When phosphorus on the nitrogen sublattice at a threading screw dislocation with b = [0001] in AlN (aluminium nitride) (P63mc) (Burgers vector b = [0001], ξ ∥ [0001], most stable core structure found, defect spacing of 10.0 Å along the dislocation line) is calculated with r2SCAN, the dNN(P), bulk, q = 0 is 2.19 Å, the Löwdin atomic charge on P in the bulk (q = 0) is -0.51 e and the relaxation volume in the bulk, charge state 0 is 15.2 Å^3.
When a N monovacancy paired with a substitutional Mn impurity at the Ga site in GaN (gallium mononitride) (charge -1, spin 2, about C1 symmetry, nucleus: N with 4 Ga at 1.92 to 1.96 Å, 3.64 Å from the atom with the most spin) is calculated with r²SCAN on HSE06 geometries (remark: may be spin-contaminated; in a test radical the isotropic part was over 25% off the all-electron value), the ¹⁴N isotropic hyperfine coupling constant is -3.80 MHz and the nitrogen-14 anisotropic hyperfine parameter (A∥ − a)/2 is -0.18 MHz.
When the bimolecular gas-phase exchange SiH2I2 + BBr3 → SiHBrI2 + BHBr2 is calculated with transition-state theory with Eckart tunneling on PBE0-D3(BJ)//ωB97X-D3(BJ) (remark: not checked against measurements), the log₁₀[k∞(100 °C)/(cm³ molec⁻¹ s⁻¹)] is -24.1, the log₁₀[k∞(200 °C)/(cm³ molec⁻¹ s⁻¹)] is -22.3, the log₁₀[k∞(300 °C)/(cm³ molec⁻¹ s⁻¹)] is -21.1 and the log₁₀[k∞(400 °C)/(cm³ molec⁻¹ s⁻¹)] is -20.3.
When a substitutional Fe impurity at the Hf site in HfZrO4 (hafnium zirconate) (Pc) (μ_tot(q = -1) = 5 μB, μ_tot(q = -2) = 4 μB) is calculated with HSE06 (remark: such values missed their lab check), the reorganization energy in charge state -1, from the optimized geometry of charge state -2 is 0.98 eV, the Huang–Rhys factor in charge state -1, starting from the geometry of charge state -2 is 18, the effective vibrational energy ħΩ of the charge -1 state along the -1/-2 configuration coordinate is 49 meV, the reorganization energy in charge state -2, from the optimized geometry of charge state -1 is 0.98 eV, the Huang–Rhys factor in charge state -2, starting from the geometry of charge state -1 is 19 and the effective vibrational energy ħΩ of the charge -2 state along the -1/-2 configuration coordinate is 45 meV.
When an O atom (bonded to 1 Ga and 3 Zn; 3.32 Å from the defect) at interstitial H (charge -1; as a hydroxyl; nearest metals Zn at 2.5 Å, Ga at 2.5 Å, Zn at 2.6 Å, Zn at 2.7 Å and Zn at 3.0 Å) in a-Ga-Zn-O (cation ratio Ga:Zn = 1:2) is calculated with r2SCAN (remark: not checked against measurements; a learned potential made the glass; metals trap two of the electrons, and in HSE06 such forms are almost never as stable as charge +1; includes a lasting rearrangement of the glass; without the cell's charged background, about 0.2 eV higher per unit of positive charge; with the core hole its sign may differ), the O 1s XPS binding energy shift (initial-state approximation) referenced to the mean of all O sites in the defect-free film is 0.29 eV and the initial-state contribution to the O 1s binding energy shift, referenced to the same atom with no defect present is 0.30 eV.
We ran scalar-relativistic Hartree-Fock on a single gas-phase pair of neutral Hf and Tl atoms (different orbitals for different spins, lowest state found) (remark: unlike r2SCAN's) and found that its number of excess majority-spin electrons at a distance of 2 Å is 3, its number of excess majority-spin electrons at a distance of 2.2 Å is 5 and its number of excess majority-spin electrons at a distance of 2.4 Å is 5.
We ran r2SCAN on GaAs (space group F-43m) doped with Hg to 1.4×10²¹ cm⁻³ (6.25% substitution of Ga) (periodic dopants in the neutral charge state, lattice vectors of the r2SCAN-relaxed undoped host, spin-orbit effects omitted) (remark: the same calculation in HSE06 missed its lab check) and found that its band-filling shift of the absorption edge for as many holes in the rigid bands of the dopant-free host is 0.641 eV, its hole optical mass from rigid-band filling of the pure host to the same carrier concentration is 0.435 m₀ and its rigid-band unscreened plasma energy of the pristine host at equal hole density is 2.09 eV.
We ran transition-state theory on HSE06-D3(BJ)//r²SCAN+rVV10 on the reaction Co(CO)3(NO) → Co(CO)2(NO)* + CO (neutral ligand's displacement) on hydroxylated (101) surface of α-cristobalite SiO2, 4.9 OH nm⁻², all single silanols (periodic surface cell, 1.63 nm²) (remark: not checked against measurements; its electronic state is in doubt) and found that its log₁₀ of the rate of crossing the barrier from the gas, per free site, in s⁻¹, at p = 1 Torr and T = 100 °C is -8.0, its log₁₀ of the rate of crossing the barrier from the gas, per free site, in s⁻¹, at p = 1 Torr and T = 200 °C is -6.0, its log₁₀ of the rate of crossing the barrier from the gas, per free site, in s⁻¹, at p = 1 Torr and T = 300 °C is -4.6, its log₁₀ of the rate of crossing the barrier from the gas, per free site, in s⁻¹, at p = 1 Torr and T = 400 °C is -3.6, its common logarithm of the rate constant in s⁻¹ for the adsorbed reactant to cross the barrier at 100 °C is -2.1 and its common logarithm of the rate constant in s⁻¹ for the adsorbed reactant to cross the barrier at 200 °C is 1.2.
When a Ga atom (bonded to 4 O at 1.86 to 1.89 Å) (the lower in coupling of 2 such) in a-In-Ga-O (cation ratio In:Ga = 1:1) (defect-free, melt-quenched sample 5) is calculated with r²SCAN with semicore states (remark: such values missed their lab check; a learned potential made the glass; the sign means little, as η is near 1), the C_Q (e²qQ/h) of ⁷¹Ga is -14.1 MHz.
When a substitutional Mg impurity at the Cu site paired with a substitutional Mg impurity at the Cu site in Cu2O (red copper oxide) (Pn-3m) (charge +2, atom: Mg with 4 O at 2.00 to 2.03 Å, part of the defect) is calculated with PBEsol ΔSCF on r²SCAN geometries (remark: such values missed their lab check, which had only other elements; the frozen core may make Mg's shifts 10 to 20% too large; less sure, as charge may have moved towards the hole), the Mg 2p BE shift referenced to the magnesium-on-copper defect with charge +1 is 0.71 eV.
We ran harmonic transition-state theory on RPBE//rev-vdW-DF2 on the reaction CCCHCHO* → CCCHCO* + H* on Rh(100) and found that its log₁₀ of the forward rate constant kf (s⁻¹) at 200 °C is 7.5, its log₁₀ of the forward rate constant kf (s⁻¹) at 300 °C is 8.5, its log₁₀ of the forward rate constant kf (s⁻¹) at 400 °C is 9.3 and its log10 of the reverse rate constant in s⁻¹ at 300 °C, per site at unit coverages is 5.9.
When the reaction Al(dmae)3* → Al vacancy + Al(dmae)3(g) (dmae = 2-dimethylaminoethoxide) at a top Al atom (originally bonded to 3 F and 3 O) on fluorinated α-Al2O3(0001) with 10.2×10¹⁴ F/cm² (1.37 nm² supercell with the surface rebuilt) is calculated with HSE06-D3(BJ)//r²SCAN+rVV10 (remark: not checked against measurements; the surface has many rebuilt forms, and lower ones may exist), the energy cost of releasing the etch product from the surface into the gas phase is 7.44 eV.
When an interstitial Cu atom paired with a substitutional Sr impurity at the Hf site in monoclinic hafnium(IV) oxide (charge +2, spin 1/2, about C1 symmetry, nucleus: Hf with 7 O at 2.02 to 2.29 Å, 3.93 Å from the atom with the most spin) is calculated with DD-PBE0 on HSE06 geometries (remark: the isotropic part lacks core polarization), the Hf-177 isotropic HFCC is 6.79 MHz and the ¹⁷⁷Hf anisotropic hyperfine parameter b (A∥ = a + 2b) is 3.11 MHz.
When a C atom (in C6H18HfN3; bonded to 3 H and N; one of 6 alike) of the adsorbed product of the step O-H* + Hf(NMe2)4 → O-Hf(NMe2)3* + HNMe2 on wurtzite ZnO(10-10) hydroxylated to 3.0 terminal and 3.0 bridging OH plus 3.0 adsorbed H2O per nm² (coverage = 0.75/nm2) is calculated with HSE06 ΔSCF on r²SCAN+rVV10 geometries (remark: not checked against measurements; the product may have lower forms), the C 1s CLS referenced to C bonded to 3 H and N in free Hf(NMe2)4, average of 8 like atoms is -0.94 eV.
When the etch step (*Ge)Ge(OH)3 + H2O(g) + NH3(g) → *GeH + Ge(OH)4(g) + NH3(g) (H2O breaking the last Ge-Ge back bond, with NH3 as the proton's relay; once the site has reacted with 2 H2O) on Ge(111), with one H on each top Ge atom (1.25 nm² cell) is calculated with rev-vdW-DF2//r²SCAN+rVV10 (remark: not checked against measurements), the simultaneous adsorption energy of both reactant molecules (below zero when bound) is -0.97 eV.
We ran r²SCAN+rVV10 on GaAs(110) with one OH on each top Ga and one H on each top As, with adsorbed CO (molecular adsorption, coverage 0.74 nm⁻²) (remark: the surface is metastable, as it has a lower form; at best metastable, as a reacted form is lower in r2SCAN+rVV10) and found that its energy cost of deforming the surface to its adsorbed geometry is 0.01 eV, its deformation energy of the adsorbate is 0.00 eV, its interaction energy between the distorted adsorbate and distorted surface is -0.20 eV, its nonlocal dispersion component of E_ads is -0.07 eV, its zero-point energy change upon adsorption (ΔZPE) is 0.02 eV and its highest normal-mode wavenumber of the adsorbate in the harmonic approximation is 2204 cm^-1.